Calculations on the (001) orthorhombic Ta3Al surface in Cmcm (d_slab = 9.3 Å) with r²SCAN yield a surface energy σ of 2.4 J m-2.
With TM, we obtain for the (11-20) surface of HgSbAs in R3m (9.7 Å film) an EA of 4.0 eV.
Calculations on the (110) tetragonal Ti2FePtSb2 surface in I-42d (d_slab = 8.5 Å) with LDA (remark: doubtful: it includes the strain energy of another functional's geometry) yield a surface energy σ of 1.9 J m-2.
Calculations on the neutral Al vacancy in cubic CaMgAl4 in F-43m (48-atom cell, μi = μi(pure element)) with HSE (remark: doubtful: it includes the strain energy of another functional's geometry) yield a formation energy of 0.8 eV.
Calculations on the (001) monoclinic Nb2W2Mo3 surface in C2/m (d_slab = 7.0 Å) with SG4 (remark: doubtful) yield an average DOS within approximately ±0.2 eV of the Fermi level of 0.908 states/eV per atom.
Calculations on scheelite-type CsTcO4 in I41/a with HSE12s yield a theoretical min. direct gap of 5.463 eV.
Calculations on tetragonal Mn2ZnAl in P4/mmm with PET-OMat-S (machine-learned potential) yield a Hill shear modulus of 70.83 GPa, a Young's modulus (Voigt–Reuss–Hill average) of 174.2 GPa, an elastic constant C11 of 181.5 GPa, an elastic constant C12 of 58.87 GPa, an elastic constant C13 of 85.52 GPa and an elastic constant C33 of 144.8 GPa.
Calculations on the (10-10) surface of SnGe in P63mc (11.2 Å film, hydrogen-capped) with GGA-PBEsol yield an E_vac − E_VBM of 4.4 eV.
Calculations on a thin film exposing the (10-10) face of RuCoCu (thickness ~9 Å, Ni replacing the outermost Cu atoms) with HISS yield an average DOS within approximately ±0.2 eV of the Fermi level of 0.344 states/eV per atom, a spin polarisation in the vicinity of the Fermi level of -14.67 % and a highest spin magnetic moment among all atomic sites of 2.351 Bohr magnetons.
Calculations on the (001) tetragonal NbNiGe surface in I4/mmm (d_slab = 19.3 Å) with r2SCAN-L yield an average DOS within approximately ±0.2 eV of the Fermi level of 0.694 states/eV per atom.
Calculations on As incorporated on the Nb sublattice in A15 Nb3Te (8.33% As doping) with MS-B86bl yield an average DOS within approximately ±0.4 eV of the Fermi level of 0.580 states/eV per atom.
Calculations on the neutral O vacancy (3-fold site) in rhombohedral CaNi2P2O8 in R-3 (supercell of 52 atoms) with r²SCAN yield a maximum change in position of a host atom of 0.753 Å.
Calculations on the (010) orthorhombic La2In surface in Pnma (d_slab = 8.3 Å) with GGA-PBEsol yield a surface energy σ of 0.8 J m-2.
Calculations on O substituting for S in 1T-TaS2 in P-3m1 (5.56% O) with r2SCAN+D3(BJ) yield a unit-cell edge length a of 3.342 Å.
Calculations on the (100) surface of TaNb6Mo2 in C2/m (9.7 Å film) with r²SCAN yield an average DOS within approximately ±0.2 eV of the Fermi level of 0.936 states/eV per atom.
Calculations on Y5IrRhO12 in C2 with vdW-DF-C09 (remark: doubtful: it includes the strain energy of another functional's geometry) yield a formation energy per atom of -2.9 eV atom⁻¹.